Relaxed structures from a DFT study of Rh(EtCp)(CO)2 adsorbed on Rh(111) precovered with 7.6 CO per nm²

They can include metastable forms and reference structures, such as a clean host or a free molecule. Learned potentials proposed many of the starting structures, and made any amorphous part.

A slab (C21H9O14Rh101), relaxed in rev-vdW-DF2 with the first 50 atoms held:
145
Lattice="13.4753 0 0 -6.7377 11.67 0 0 0 30" pbc="T T F"
Rh 0 1.556 6
Rh 2.695 1.556 6
Rh 5.39 1.556 6
Rh 8.085 1.556 6
Rh 10.78 1.556 6
Rh -1.347 3.89 6
Rh 1.348 3.89 6
Rh 4.043 3.89 6
Rh 6.738 3.89 6
Rh 9.433 3.89 6
Rh -2.695 6.224 6
Rh 0 6.224 6
Rh 2.695 6.224 6
Rh 5.39 6.224 6
Rh 8.085 6.224 6
Rh -4.043 8.558 6
Rh -1.347 8.558 6
Rh 1.348 8.558 6
Rh 4.043 8.558 6
Rh 6.738 8.558 6
Rh -5.39 10.892 6
Rh -2.695 10.892 6
Rh 0 10.892 6
Rh 2.695 10.892 6
Rh 5.39 10.892 6
Rh 1.348 0.778 8.2
Rh 4.043 0.778 8.2
Rh 6.738 0.778 8.2
Rh 9.433 0.778 8.2
Rh 12.128 0.778 8.2
Rh 0 3.112 8.2
Rh 2.695 3.112 8.2
Rh 5.39 3.112 8.2
Rh 8.085 3.112 8.2
Rh 10.78 3.112 8.2
Rh -1.347 5.446 8.2
Rh 1.348 5.446 8.2
Rh 4.043 5.446 8.2
Rh 6.738 5.446 8.2
Rh 9.433 5.446 8.2
Rh -2.695 7.78 8.2
Rh 0 7.78 8.2
Rh 2.695 7.78 8.2
Rh 5.39 7.78 8.2
Rh 8.085 7.78 8.2
Rh -4.043 10.114 8.2
Rh -1.347 10.114 8.2
Rh 1.348 10.114 8.2
Rh 4.043 10.114 8.2
Rh 6.738 10.114 8.2
Rh 2.687 0.013 10.345
Rh 5.392 0.002 10.369
Rh 10.78 0.003 10.372
Rh 1.343 2.337 10.365
Rh 4.045 2.342 10.355
Rh 6.743 2.336 10.366
Rh 9.435 2.338 10.357
Rh 12.117 2.323 10.383
Rh -0.001 4.671 10.37
Rh 2.697 4.669 10.379
Rh 5.377 4.666 10.385
Rh 8.091 4.67 10.364
Rh 10.778 4.669 10.361
Rh -1.364 7.017 10.399
Rh 1.343 7.001 10.353
Rh 4.051 6.997 10.364
Rh 6.732 7.003 10.379
Rh 9.431 6.997 10.367
Rh -2.694 9.332 10.367
Rh -0.003 9.335 10.367
Rh 2.694 9.338 10.357
Rh 5.394 9.335 10.382
Rh 8.072 9.327 10.366
Rh 1.323 11.664 10.386
Rh 6.736 11.668 10.356
Rh 2.74 1.532 12.499
Rh 1.328 8.574 12.496
Rh -2.721 10.904 12.511
Rh 0.017 1.558 12.642
Rh 5.388 1.554 12.597
Rh 8.094 1.552 12.577
Rh -1.336 3.877 12.647
Rh 9.458 3.875 12.555
Rh 2.686 6.232 12.643
Rh 5.374 6.224 12.593
Rh 0.029 6.25 12.574
Rh -4.04 8.571 12.578
Rh -5.359 10.902 12.567
Rh 2.701 10.871 12.581
Rh 5.388 10.898 12.638
Rh 10.731 1.546 12.681
Rh 4.019 3.848 12.674
Rh 1.331 3.885 12.689
Rh 6.746 3.906 12.666
Rh -2.689 6.216 12.667
Rh 8.067 6.217 12.677
Rh -1.33 8.542 12.74
Rh 4.023 8.558 12.656
Rh 6.756 8.57 12.667
Rh 0.015 10.884 12.735
C 0.061 0.01 14.016
C 6.785 2.302 13.986
C -2.619 4.615 14.038
C -4.048 7.09 14.02
C 0.005 3 14.106
C 1.36 5.612 14.074
C 4.019 6.991 14.058
C 4.011 10.057 14.07
C 7.037 5.263 14.16
C 10.441 1.515 14.51
C 3.893 3.661 14.503
C 6.756 8.555 14.51
C -1.075 8.279 14.643
C 0.36 10.805 14.642
Rh -1.673 10.295 14.818
O 6.799 2.218 15.174
O 10.722 4.557 15.211
O 1.301 5.615 15.25
O 4.094 6.939 15.236
O -4.024 7.203 15.202
O 3.976 10.119 15.247
O -6.59 11.614 15.199
O 0.001 3.005 15.285
O 6.94 5.31 15.329
H 3.159 0.901 15.375
O -0.799 7.525 15.498
O 1.174 10.969 15.472
O 10.289 1.505 15.649
O 3.832 3.536 15.648
H -4.583 10.059 15.553
O 6.76 8.55 15.66
C 3.637 0.051 15.856
C -3.631 10.398 15.948
C 4.901 0.058 16.533
H 5.568 0.914 16.612
C -2.705 9.609 16.705
H -2.825 8.55 16.925
C -1.602 10.425 17.103
H -0.233 8.969 17.836
H 0.41 10.619 17.78
C -0.486 10.026 18.01
C -0.887 10.233 19.481
H -1.768 9.63 19.743
H -1.125 11.288 19.682
H -0.06 9.938 20.141

A slab (C21H9O14Rh101), relaxed in rev-vdW-DF2 with the first 50 atoms held:
145
Lattice="13.4753 0 0 -6.7377 11.67 0 0 0 30" pbc="T T F"
Rh 0 1.556 6
Rh 2.695 1.556 6
Rh 5.39 1.556 6
Rh 8.085 1.556 6
Rh 10.78 1.556 6
Rh -1.347 3.89 6
Rh 1.348 3.89 6
Rh 4.043 3.89 6
Rh 6.738 3.89 6
Rh 9.433 3.89 6
Rh -2.695 6.224 6
Rh 0 6.224 6
Rh 2.695 6.224 6
Rh 5.39 6.224 6
Rh 8.085 6.224 6
Rh -4.043 8.558 6
Rh -1.347 8.558 6
Rh 1.348 8.558 6
Rh 4.043 8.558 6
Rh 6.738 8.558 6
Rh -5.39 10.892 6
Rh -2.695 10.892 6
Rh 0 10.892 6
Rh 2.695 10.892 6
Rh 5.39 10.892 6
Rh 1.348 0.778 8.2
Rh 4.043 0.778 8.2
Rh 6.738 0.778 8.2
Rh 9.433 0.778 8.2
Rh 12.128 0.778 8.2
Rh 0 3.112 8.2
Rh 2.695 3.112 8.2
Rh 5.39 3.112 8.2
Rh 8.085 3.112 8.2
Rh 10.78 3.112 8.2
Rh -1.347 5.446 8.2
Rh 1.348 5.446 8.2
Rh 4.043 5.446 8.2
Rh 6.738 5.446 8.2
Rh 9.433 5.446 8.2
Rh -2.695 7.78 8.2
Rh 0 7.78 8.2
Rh 2.695 7.78 8.2
Rh 5.39 7.78 8.2
Rh 8.085 7.78 8.2
Rh -4.043 10.114 8.2
Rh -1.347 10.114 8.2
Rh 1.348 10.114 8.2
Rh 4.043 10.114 8.2
Rh 6.738 10.114 8.2
Rh 2.687 0.014 10.344
Rh 0.002 0.002 10.362
Rh 5.392 0.001 10.369
Rh 10.782 0.011 10.375
Rh 1.344 2.338 10.367
Rh 4.045 2.343 10.357
Rh 6.74 2.334 10.366
Rh 9.434 2.339 10.351
Rh 12.13 2.324 10.387
Rh -2.691 4.67 10.36
Rh 0.001 4.669 10.364
Rh 2.696 4.668 10.386
Rh 5.377 4.668 10.382
Rh 8.088 4.667 10.359
Rh -1.363 7.019 10.403
Rh 1.342 7.001 10.355
Rh 4.05 6.999 10.367
Rh 6.733 7.003 10.38
Rh 9.432 7 10.37
Rh -2.694 9.331 10.37
Rh -0.002 9.335 10.368
Rh 2.696 9.34 10.359
Rh 5.395 9.337 10.383
Rh 8.075 9.327 10.37
Rh 1.324 11.664 10.382
Rh 2.744 1.527 12.502
Rh 9.435 3.869 12.492
Rh 1.33 8.576 12.497
Rh -2.723 10.9 12.51
Rh 5.388 1.553 12.598
Rh 8.097 1.552 12.573
Rh -1.371 3.903 12.611
Rh 0.03 6.245 12.577
Rh 2.685 6.235 12.643
Rh 5.376 6.227 12.592
Rh -4.035 8.556 12.584
Rh -5.355 10.893 12.567
Rh 2.705 10.885 12.581
Rh 5.388 10.904 12.631
Rh 0.018 1.564 12.677
Rh 10.742 1.58 12.685
Rh 1.33 3.885 12.705
Rh 4.027 3.851 12.671
Rh 6.745 3.909 12.669
Rh -2.69 6.209 12.699
Rh 8.077 6.209 12.689
Rh 4.024 8.565 12.661
Rh 6.76 8.566 12.667
Rh 0.021 10.89 12.732
Rh -1.325 8.556 12.751
C 6.789 2.305 13.985
C -4.018 7.05 14.048
C -6.703 11.631 14.017
C 1.365 5.586 14.081
C 4.014 7.002 14.058
C 4.006 10.086 14.067
C 0.475 2.809 14.195
C -2.034 4.962 14.171
C 7.043 5.257 14.167
C 10.537 1.677 14.521
C 3.928 3.68 14.504
C 6.761 8.532 14.51
C -1.016 8.332 14.65
C 0.367 10.846 14.64
Rh -1.667 10.33 14.817
O 6.807 2.221 15.172
O 4.092 6.946 15.235
O -4.024 7.185 15.228
O 3.968 10.155 15.244
O -6.604 11.546 15.198
O -2.062 4.878 15.339
O 6.941 5.302 15.336
O 1.304 5.617 15.257
H 3.151 0.921 15.398
O 0.441 2.822 15.368
O -0.683 7.612 15.514
O 1.177 11.023 15.471
O 3.876 3.563 15.649
H -4.574 10.07 15.555
O 10.428 1.741 15.664
O 6.761 8.515 15.66
C 3.636 0.069 15.87
C -3.623 10.412 15.95
C 4.901 0.079 16.544
H 5.563 0.939 16.631
C -2.689 9.622 16.698
H -2.802 8.561 16.908
C -1.591 10.444 17.102
H -0.181 9.002 17.783
H 0.41 10.673 17.799
C -0.468 10.043 17.999
C -0.881 10.174 19.476
H -1.741 9.528 19.706
H -1.157 11.209 19.72
H -0.047 9.879 20.126

A slab (C21H9O14Rh101), relaxed in rev-vdW-DF2 with the first 50 atoms held:
145
Lattice="13.4753 0 0 -6.7377 11.67 0 0 0 30" pbc="T T F"
Rh 0 1.556 6
Rh 2.695 1.556 6
Rh 5.39 1.556 6
Rh 8.085 1.556 6
Rh 10.78 1.556 6
Rh -1.347 3.89 6
Rh 1.348 3.89 6
Rh 4.043 3.89 6
Rh 6.738 3.89 6
Rh 9.433 3.89 6
Rh -2.695 6.224 6
Rh 0 6.224 6
Rh 2.695 6.224 6
Rh 5.39 6.224 6
Rh 8.085 6.224 6
Rh -4.043 8.558 6
Rh -1.347 8.558 6
Rh 1.348 8.558 6
Rh 4.043 8.558 6
Rh 6.738 8.558 6
Rh -5.39 10.892 6
Rh -2.695 10.892 6
Rh 0 10.892 6
Rh 2.695 10.892 6
Rh 5.39 10.892 6
Rh 1.348 0.778 8.2
Rh 4.043 0.778 8.2
Rh 6.738 0.778 8.2
Rh 9.433 0.778 8.2
Rh 12.128 0.778 8.2
Rh 0 3.112 8.2
Rh 2.695 3.112 8.2
Rh 5.39 3.112 8.2
Rh 8.085 3.112 8.2
Rh 10.78 3.112 8.2
Rh -1.347 5.446 8.2
Rh 1.348 5.446 8.2
Rh 4.043 5.446 8.2
Rh 6.738 5.446 8.2
Rh 9.433 5.446 8.2
Rh -2.695 7.78 8.2
Rh 0 7.78 8.2
Rh 2.695 7.78 8.2
Rh 5.39 7.78 8.2
Rh 8.085 7.78 8.2
Rh -4.043 10.114 8.2
Rh -1.347 10.114 8.2
Rh 1.348 10.114 8.2
Rh 4.043 10.114 8.2
Rh 6.738 10.114 8.2
Rh 2.684 0.007 10.346
Rh 2.696 9.33 10.339
Rh 0.001 0.005 10.364
Rh 10.779 0.009 10.36
Rh -1.337 2.333 10.377
Rh 1.35 2.333 10.357
Rh 4.044 2.349 10.365
Rh 6.74 2.333 10.357
Rh 9.428 2.333 10.361
Rh -0.007 4.666 10.37
Rh 2.704 4.665 10.376
Rh 5.389 4.671 10.382
Rh 8.094 4.662 10.376
Rh 10.777 4.664 10.385
Rh -4.037 6.998 10.363
Rh -1.357 7.019 10.384
Rh 1.345 6.998 10.359
Rh 4.051 7.006 10.358
Rh 6.736 7.006 10.382
Rh -2.696 9.333 10.371
Rh 0 9.333 10.365
Rh 5.394 9.335 10.379
Rh 8.073 9.325 10.367
Rh -1.347 11.666 10.368
Rh 1.325 11.666 10.389
Rh 1.362 8.587 12.498
Rh -2.711 10.898 12.522
Rh 2.744 1.532 12.564
Rh 5.379 1.539 12.584
Rh 8.079 1.548 12.576
Rh 10.768 1.562 12.576
Rh 1.357 3.906 12.62
Rh 6.74 3.897 12.641
Rh -2.676 6.215 12.575
Rh 0.019 6.22 12.584
Rh 2.694 6.242 12.65
Rh 8.077 6.214 12.635
Rh 4.028 8.549 12.571
Rh -4.037 8.559 12.599
Rh -5.341 10.869 12.566
Rh 2.702 10.872 12.574
Rh 0.038 1.562 12.68
Rh -1.353 3.883 12.68
Rh 4.049 3.864 12.674
Rh 9.456 3.856 12.676
Rh 5.399 6.222 12.651
Rh -1.323 8.533 12.722
Rh 6.737 8.588 12.672
Rh 0.027 10.872 12.746
Rh 5.392 10.904 12.67
C 10.672 0.025 13.992
C 6.732 2.248 13.976
C 1.46 2.393 14.003
C -4.017 6.98 13.975
C 3.987 7.075 14.044
C -6.66 11.605 14.006
C 6.759 5.449 14.09
C 1.397 5.536 14.066
C 9.368 3.694 14.515
C 4.101 3.847 14.517
C -1.236 3.898 14.525
C 6.746 8.601 14.517
C -1.093 8.214 14.615
C 0.416 10.674 14.63
Rh -1.638 10.239 14.826
O 10.639 0.129 15.171
O 6.719 2.175 15.164
O 1.564 2.354 15.185
O 1.338 5.531 15.243
O -3.945 6.996 15.164
O 4.01 7.169 15.223
O -6.58 11.551 15.189
O 6.759 5.445 15.271
O -0.852 7.419 15.446
O 1.237 10.717 15.468
H 3.576 1.057 15.575
H -4.557 10.403 15.57
O 9.304 3.607 15.659
O 4.137 3.836 15.667
O -1.153 3.899 15.672
O 6.778 8.597 15.667
C 3.911 0.107 15.981
C -3.562 10.552 15.977
C -2.767 9.567 16.648
C -1.586 11.536 16.656
H 5.94 0.602 16.797
H -3.045 8.524 16.779
C -1.551 10.174 17.109
H -0.42 8.474 17.715
H 0.467 10.008 17.77
C -0.508 9.541 17.969
C -0.869 9.696 19.456
H -1.831 9.215 19.684
H -0.943 10.756 19.739
H -0.096 9.228 20.081

A slab (C21H9O14Rh101), relaxed in rev-vdW-DF2 with the first 50 atoms held:
145
Lattice="13.4753 0 0 -6.7377 11.67 0 0 0 30" pbc="T T F"
Rh 0 1.556 6
Rh 2.695 1.556 6
Rh 5.39 1.556 6
Rh 8.085 1.556 6
Rh 10.78 1.556 6
Rh -1.347 3.89 6
Rh 1.348 3.89 6
Rh 4.043 3.89 6
Rh 6.738 3.89 6
Rh 9.433 3.89 6
Rh -2.695 6.224 6
Rh 0 6.224 6
Rh 2.695 6.224 6
Rh 5.39 6.224 6
Rh 8.085 6.224 6
Rh -4.043 8.558 6
Rh -1.347 8.558 6
Rh 1.348 8.558 6
Rh 4.043 8.558 6
Rh 6.738 8.558 6
Rh -5.39 10.892 6
Rh -2.695 10.892 6
Rh 0 10.892 6
Rh 2.695 10.892 6
Rh 5.39 10.892 6
Rh 1.348 0.778 8.2
Rh 4.043 0.778 8.2
Rh 6.738 0.778 8.2
Rh 9.433 0.778 8.2
Rh 12.128 0.778 8.2
Rh 0 3.112 8.2
Rh 2.695 3.112 8.2
Rh 5.39 3.112 8.2
Rh 8.085 3.112 8.2
Rh 10.78 3.112 8.2
Rh -1.347 5.446 8.2
Rh 1.348 5.446 8.2
Rh 4.043 5.446 8.2
Rh 6.738 5.446 8.2
Rh 9.433 5.446 8.2
Rh -2.695 7.78 8.2
Rh 0 7.78 8.2
Rh 2.695 7.78 8.2
Rh 5.39 7.78 8.2
Rh 8.085 7.78 8.2
Rh -4.043 10.114 8.2
Rh -1.347 10.114 8.2
Rh 1.348 10.114 8.2
Rh 4.043 10.114 8.2
Rh 6.738 10.114 8.2
Rh 5.392 0.006 10.369
Rh 8.084 0 10.363
Rh 10.77 0 10.35
Rh -1.347 2.347 10.365
Rh 1.349 2.336 10.358
Rh 4.033 2.336 10.36
Rh 6.738 2.349 10.379
Rh 9.435 2.338 10.354
Rh -2.687 4.665 10.379
Rh -0.004 4.673 10.38
Rh 2.703 4.665 10.376
Rh 5.381 4.67 10.381
Rh 8.083 4.668 10.371
Rh -4.042 7.001 10.357
Rh -1.342 7.001 10.363
Rh 1.344 7.018 10.387
Rh 4.046 6.998 10.362
Rh 6.729 7.019 10.387
Rh -5.388 9.333 10.365
Rh -2.695 9.335 10.355
Rh -0.006 9.329 10.374
Rh 2.692 9.328 10.356
Rh 5.393 9.333 10.371
Rh -6.735 11.668 10.368
Rh -4.071 11.666 10.392
Rh -4.058 8.565 12.498
Rh 2.75 10.866 12.501
Rh 5.375 10.909 12.53
Rh -0.009 1.542 12.581
Rh 2.724 1.532 12.574
Rh 5.393 1.544 12.593
Rh 8.095 1.543 12.641
Rh 10.79 1.523 12.572
Rh 1.352 3.904 12.628
Rh 9.433 3.888 12.635
Rh -2.692 6.234 12.643
Rh 0.011 6.228 12.636
Rh 2.688 6.223 12.64
Rh 5.406 6.22 12.574
Rh 8.114 6.224 12.579
Rh 4.049 8.566 12.601
Rh -2.695 10.877 12.594
Rh 0.023 10.918 12.628
Rh -1.345 3.855 12.672
Rh 4.07 3.852 12.669
Rh 6.732 3.918 12.684
Rh 6.764 8.541 12.719
Rh -1.355 8.561 12.667
Rh 1.369 8.619 12.668
Rh -5.375 10.882 12.741
C 6.766 0.787 14.045
C 1.332 2.303 13.956
C 9.431 2.279 14.015
C 4.075 6.994 13.979
C 1.389 5.484 14.091
C 9.534 5.475 14.069
C -1.347 6.989 14.079
C -1.781 9.903 14.123
C 3.993 3.647 14.505
C -1.329 3.755 14.514
C 6.816 4.114 14.52
C 1.331 8.883 14.49
C 7.065 8.242 14.609
C -5.048 10.9 14.651
Rh 6.439 10.227 14.84
O 1.334 2.237 15.146
O 6.669 0.808 15.224
O 9.515 2.244 15.2
O 9.475 5.485 15.246
O 4.163 7.002 15.168
H 10.817 0.377 15.326
O 1.379 5.471 15.27
O -1.328 6.966 15.259
O -1.745 9.971 15.294
O 7.366 7.441 15.415
O -4.267 11.196 15.474
O 3.934 3.539 15.648
O 1.317 9.021 15.636
O -1.314 3.69 15.662
O 6.875 4.209 15.664
H 3.745 9.38 15.775
C 4.769 11.386 15.841
C 4.587 9.991 16.081
C 12.756 0.09 16.424
H -0.272 1.082 16.392
C 5.695 9.531 16.873
H -4.509 9.055 17.117
C 6.57 10.62 17.129
H 5.833 8.505 17.205
H -5.046 11.459 17.726
C -5.709 10.635 18.023
C -4.934 9.32 18.095
H 7.911 8.484 18.427
H -4.102 9.411 18.805
H -6.084 10.901 19.03

A slab (C21H9O14Rh101), relaxed in rev-vdW-DF2 with the first 50 atoms held:
145
Lattice="13.4753 0 0 -6.7377 11.67 0 0 0 30" pbc="T T F"
Rh 0 1.556 6
Rh 2.695 1.556 6
Rh 5.39 1.556 6
Rh 8.085 1.556 6
Rh 10.78 1.556 6
Rh -1.347 3.89 6
Rh 1.348 3.89 6
Rh 4.043 3.89 6
Rh 6.738 3.89 6
Rh 9.433 3.89 6
Rh -2.695 6.224 6
Rh 0 6.224 6
Rh 2.695 6.224 6
Rh 5.39 6.224 6
Rh 8.085 6.224 6
Rh -4.043 8.558 6
Rh -1.347 8.558 6
Rh 1.348 8.558 6
Rh 4.043 8.558 6
Rh 6.738 8.558 6
Rh -5.39 10.892 6
Rh -2.695 10.892 6
Rh 0 10.892 6
Rh 2.695 10.892 6
Rh 5.39 10.892 6
Rh 1.348 0.778 8.2
Rh 4.043 0.778 8.2
Rh 6.738 0.778 8.2
Rh 9.433 0.778 8.2
Rh 12.128 0.778 8.2
Rh 0 3.112 8.2
Rh 2.695 3.112 8.2
Rh 5.39 3.112 8.2
Rh 8.085 3.112 8.2
Rh 10.78 3.112 8.2
Rh -1.347 5.446 8.2
Rh 1.348 5.446 8.2
Rh 4.043 5.446 8.2
Rh 6.738 5.446 8.2
Rh 9.433 5.446 8.2
Rh -2.695 7.78 8.2
Rh 0 7.78 8.2
Rh 2.695 7.78 8.2
Rh 5.39 7.78 8.2
Rh 8.085 7.78 8.2
Rh -4.043 10.114 8.2
Rh -1.347 10.114 8.2
Rh 1.348 10.114 8.2
Rh 4.043 10.114 8.2
Rh 6.738 10.114 8.2
Rh 5.386 4.668 10.346
Rh 1.342 7.003 10.348
Rh 2.699 0.006 10.36
Rh 10.776 0.01 10.368
Rh 1.341 2.335 10.362
Rh 4.039 2.334 10.363
Rh 6.739 2.337 10.365
Rh 9.42 2.333 10.363
Rh 12.113 2.33 10.386
Rh -0.008 4.66 10.367
Rh 2.693 4.668 10.363
Rh 8.085 4.668 10.372
Rh 10.772 4.674 10.358
Rh -4.043 7.02 10.398
Rh -1.347 7.004 10.367
Rh 4.039 6.998 10.354
Rh 6.736 7.003 10.36
Rh -2.699 9.33 10.361
Rh -0.003 9.333 10.369
Rh 2.696 9.34 10.361
Rh 5.393 9.341 10.353
Rh 8.082 9.333 10.361
Rh -6.738 11.669 10.359
Rh -1.346 11.665 10.377
Rh 1.328 11.664 10.383
Rh 0.009 1.571 12.642
Rh 2.72 1.552 12.577
Rh 8.074 1.559 12.586
Rh -1.334 3.871 12.586
Rh 4.04 3.924 12.589
Rh 6.699 3.882 12.587
Rh 9.45 3.915 12.58
Rh 2.676 6.229 12.578
Rh 5.39 6.22 12.584
Rh -0.003 6.254 12.59
Rh 1.362 8.543 12.582
Rh -1.353 8.572 12.582
Rh 4.061 8.553 12.585
Rh 6.718 8.555 12.576
Rh -5.405 10.893 12.585
Rh -2.696 10.902 12.588
Rh 2.7 10.905 12.59
Rh 5.387 10.894 12.572
Rh 5.374 1.564 12.661
Rh 10.729 1.559 12.684
Rh 1.339 3.89 12.666
Rh -2.701 6.218 12.656
Rh 8.085 6.213 12.668
Rh -4.049 8.618 12.673
Rh 0.004 10.862 12.693
C 3.971 0.799 14.024
C 6.734 2.383 14.01
C 2.726 4.703 14.005
C -1.302 6.992 14.004
C 6.686 7.002 14.005
C 2.752 9.295 13.957
C 6.753 11.632 13.975
C -0.008 3.154 14.063
C 9.428 5.397 14.072
C 10.481 1.535 14.514
C -4.053 8.933 14.493
C -0.113 10.7 14.528
O 2.745 9.327 15.145
O 3.887 0.721 15.206
O 6.834 2.409 15.191
O -0.128 3.187 15.241
O 2.821 4.758 15.186
O 9.433 5.297 15.25
O -1.239 7.08 15.184
O 6.607 7.085 15.185
O 6.73 11.557 15.162
O -4.056 9.096 15.635
O 10.364 1.517 15.661
O -0.188 10.612 15.673
H 2.257 2.433 16.337
C 2.153 2.394 17.436
C 1.312 1.201 17.742
H 1.6 3.305 17.711
H 4.111 3.271 17.716
H -3.974 11.148 17.679
H 4.122 1.503 17.776
C -4.995 11.494 17.823
C -0.097 1.194 17.966
H -0.734 2.075 17.984
H 7.338 9.566 18.03
C -6.138 10.652 17.991
C 3.547 2.394 18.062
C 6.206 11.506 18.143
H 5.179 11.185 18.302
H 3.485 2.435 19.16
Rh 0.877 0.301 19.812
C 2.41 0.204 20.901
C -0.263 0.64 21.273
O 3.356 0.133 21.553
O 12.506 0.858 22.155
